Calculated properties

With r²SCAN+rVV10, we obtain for La/Nb co-substituted Pca2₁ HfO2 (La on 3.12% of cation sites, Nb on 3.12% of cation sites) (zero stress, one Hf30LaNbO64 special quasirandom structure (SQS)) an ECN(O) of 3.4 and a d_mean(O), bond length of 2.130 Å.

With r²SCAN+rVV10, we obtain for Ga-substituted Pbca Hf0.5Zr0.5O2 (antipolar orthorhombic), Ga/(all cations) = 6.25%, compensating O vacancy site fraction = 1.56% (on a (001) polar-phase template at +1% epitaxial strain, in its own energetically favored orientation, one Hf15Zr15Ga2O63 quasirandom configuration) an ECN(O) of 3.4 and a d_mean(O), bond length of 2.131 Å.

Calculations on tetragonal (P42/nmc) Hf0.5Zr0.5O2 with Ti on 6.25% of the cation sites (clamped to the polar phase's (111) plane at -1% biaxial strain, in its own lowest orientation, one quasi-random Hf15Zr15Ti2O64 cell) with r²SCAN+rVV10 (remark: the tetragonal cell is distorted, and is tetragonal only on average) yield an ECN(O) of 3.2 and a d_mean(O), bond length of 2.116 Å.

Calculations on antipolar Pbca HfO2 co-doped with 6.25% Al and 6.25% Sc on the cation sublattice and charge-compensated by 3.12% vacancies on the O sublattice (zero stress, one Hf28Al2Sc2O62 special quasirandom structure (SQS)) with r²SCAN+rVV10 yield an ECN(O) of 3.3 and a d_mean(O), bond length of 2.106 Å.

Calculations on the P21/c monoclinic phase of HfO2 with Lu dopants on 3.12% of cation sites and Ta co-dopants on 3.12% (zero stress, one Hf30LuTaO64 special quasirandom structure (SQS)) with r²SCAN+rVV10 yield an ECN(O) of 3.4 and a d_mean(O), bond length of 2.126 Å.

Calculations on wurtzite-structure Al0.75Sc0.25N with 6.25% anion-site occupancy by oxygen and 2.08% charge-compensating metal-site vacancies ((0001) film, 0% biaxial strain, one Al35Sc12N45O3 SQS) with r²SCAN+rVV10 yield an ECN(O) of 2.8 and a d_mean(O), bond length of 1.873 Å.

With r²SCAN+rVV10, we obtain for Y-doped polar orthorhombic Hf0.5Zr0.5O2 (Pca2₁) with Y on 6.25% of cation sites and charge-compensating vacancies on 1.56% of O sites (on a (111) polar-phase template at +1% epitaxial strain, in its own energetically favored orientation, one Hf15Zr15Y2O63 quasirandom configuration) an ECN(O) of 3.4 and a d_mean(O), bond length of 2.146 Å.

Calculations on Mg-doped polar orthorhombic Hf0.5Zr0.5O2 (Pca2₁) with Mg on 3.12% of cation sites and charge-compensating vacancies on 1.56% of O sites (on a (001) polar-phase template at +2% epitaxial strain, in its own energetically favored orientation, one Zr16Hf15MgO63 quasirandom configuration) with r²SCAN+rVV10 yield an ECN(O) of 3.3 and a d_mean(O), bond length of 2.141 Å.

Calculations on antipolar orthorhombic (Pbca) Hf0.5Zr0.5O2 with Mg on 3.12% of the cation sites and compensating vacancies on 1.56% of the O sites (stress-free, one quasi-random Zr16Hf15MgO63 cell) with r²SCAN+rVV10 yield an ECN(O) of 3.4 and a d_mean(O), bond length of 2.136 Å.

Calculations on Cr-doped polar orthorhombic Hf0.5Zr0.5O2 (Pca2₁) with Cr on 6.25% of cation sites and charge-compensating vacancies on 1.56% of O sites (zero stress, one Hf15Zr15Cr2O63 special quasirandom structure (SQS)) with r²SCAN+rVV10 yield an ECN(O) of 3.4 and a d_mean(O), bond length of 2.124 Å.

Calculations on wurtzite-structure Al0.67Sc0.33N with 12.5% anion-site occupancy by oxygen and 4.17% charge-compensating metal-site vacancies (zero stress, one Al30Sc16N42O6 special quasirandom structure (SQS)) with r²SCAN+rVV10 yield an ECN(O) of 2.8 and a d_mean(O), bond length of 1.922 Å.

Calculations on monoclinic (P21/c) Hf0.5Zr0.5O2 with Er on 6.25% of the cation sites and compensating vacancies on 1.56% of the O sites (clamped to the polar phase's (001) plane at 0% biaxial strain, in its own lowest orientation, one quasi-random Hf15Zr15Er2O63 cell) with r²SCAN+rVV10 yield an ECN(O) of 3.4 and a d_mean(O), bond length of 2.134 Å.

Calculations on Be/O co-substituted wurtzite AlN (4.17% of cation sites Be, 4.17% of anion sites O) (zero stress, one Al46Be2N46O2 special quasirandom structure (SQS)) with r²SCAN+rVV10 yield an ECN(O) of 3.1 and a d_mean(O), bond length of 1.852 Å.

Calculations on the P21/c monoclinic phase of ZrO2 with In dopants on 3.12% of cation sites and Ta co-dopants on 3.12% (zero stress, one Zr30InTaO64 special quasirandom structure (SQS)) with r²SCAN+rVV10 yield an ECN(O) of 3.4 and a d_mean(O), bond length of 2.140 Å.

Calculations on Sc-doped tetragonal (P42/nmc) Hf0.5Zr0.5O2 with Sc on 6.25% of cation sites and compensating vacancies on 1.56% of O sites (on a (111) polar-phase template at +2% epitaxial strain, in its own energetically favored orientation, one Hf15Zr15Sc2O63 quasirandom configuration) with r²SCAN+rVV10 (remark: the tetragonal cell is distorted, and is tetragonal only on average) yield an ECN(O) of 3.3 and a d_mean(O), bond length of 2.142 Å.

Calculations on Lu-doped polar orthorhombic Hf0.5Zr0.5O2 (Pca2₁) with Lu on 6.25% of cation sites and charge-compensating vacancies on 1.56% of O sites ((111) film, 0% biaxial strain, one Hf15Zr15Lu2O63 SQS) with r²SCAN+rVV10 yield an ECN(O) of 3.4 and a d_mean(O), bond length of 2.139 Å.